First-principles data

one In adatom on free-standing monolayer h-BN with a four-atom hole (one N and its three neighbours) whose 6 rim atoms each carry one H (relaxed adsorption geometry) was studied in r²SCAN+rVV10, where its q_Bader(In) equals 0.10 e, its Hirshfeld spin moment of In equals 0.72 μB, its total spin magnetic moment equals 1 μB, its nearest-neighbor In–H distance equals 2.65 angstrom, its nearest-neighbor In–N distance equals 3.19 angstrom and its nearest-neighbor In–B distance equals 3.32 angstrom. Within r2SCAN, a vacancy of O next to interstitial H in bixbyite In2O3 in Ia-3 (charge +1) (remark: the H fills the vacancy) is found to have a net Bader charge of one indium atom located 2.1 Å from the centre of the defect of 1.84 e, a net Bader charge of one indium atom located 2.2 Å from the centre of the defect of 1.86 e, an In Bader charge averaged over 2 atoms located 2.4 Å from the center of the defect of 1.88 e, a net Bader charge of one oxygen atom located 2.7 Å from the centre of the defect of -1.27 e, an O Bader charge averaged over 4 atoms located 2.8 Å from the center of the defect of -1.27 e and an O Bader charge averaged over 3 atoms located 3.2 Å from the center of the defect of -1.28 e. An In atom (bonded to 3 C, and to O of the surface) of intact adsorbed InMe3 on clean monoclinic HfO2(-111) slab (adsorbed at an areal density of 0.76/nm²) was studied in r²SCAN on r²SCAN+rVV10 geometries, where its In Bader charge (ground state) equals 1.36 e, its Bader charge of In with the core hole (hole charge included) equals 1.73 e and its Bader electron gain ΔN of the adsorbate in response to core ionization (overestimates the transferred charge) equals 0.18. Within r2SCAN, an extra In atom in amorphous Al2O3 (charge +2, mean over cells' lowest sites) (remark: a learned potential made the glass) is found to have a q_Bader(In) of 1.38 e and a total spin magnetic moment of 1 μB. Within r2SCAN, In solute atom at an Mo lattice site, coherent TB on (112), in molybdenum in Im-3m is found to have an indium Bader net charge at the nearest site to the fault plane of -0.09 e, a distance between indium and its closest atom, for In on the site nearest the fault plane of 2.806 angstrom, a net atomic charge of In from Bader analysis, far from the fault of -0.07 e, a nearest-neighbor distance of In far from the fault of 2.806 angstrom and a ΔV_rel at a site remote from the fault plane of 4.0 Å^3. Within r2SCAN, In_Ga at the (11-20) prismatic stacking fault in gallium nitride in P63mc (1/2[1-101] shift, net charge 0 in units of the elementary charge) is found to have an indium Bader net charge at the nearest site to the fault plane of 1.56 e, a distance between indium and its closest atom, for In on the site nearest the fault plane of 2.069 angstrom, a net atomic charge of In from Bader analysis, far from the fault of 1.58 e, a nearest-neighbor distance of In far from the fault of 2.107 angstrom and a ΔV_rel at a site remote from the fault plane of 7.6 Å^3. Within r²SCAN (VASP), In solute atom at an B lattice site, coherent TB on (111), in boron arsenide in F-43m (ortho-twin, in the 0 charge state) is found to have an indium Bader net charge at the nearest site to the fault plane of 0.6 e, a d_min(In–As) at the site closest to the fault plane of 2.417 angstrom, an In off-site displacement (site nearest the fault plane) of 0.03 angstrom, a net atomic charge of In from Bader analysis, far from the fault of 0.6 e, a distance from In to its nearest As neighbor in the bulk-like region far from the fault of 2.414 angstrom and an off-center displacement of In far from the fault of 0.01 angstrom. Within r²SCAN on r²SCAN+rVV10 geometries, a surface In atom (bonded to 5 O, and to Cl of the adsorbate; 1.2 Å below the adsorbate-free surface's top heavy atom) beside reacted TaCl5 (split into Cl4Ta (on In and O) and Cl (on Ga)) on a-InGaZnO4 (6.9 OH/nm²) (adsorbed at an areal density of 0.86/nm²) (remark: one small patch, and a learned potential made the glass; the surface is metastable, as it has a lower form; other products may be lower) is found to have an In Bader charge (ground state) of 1.95 e and a Bader charge of In with the core hole (hole charge included) of 2.38 e.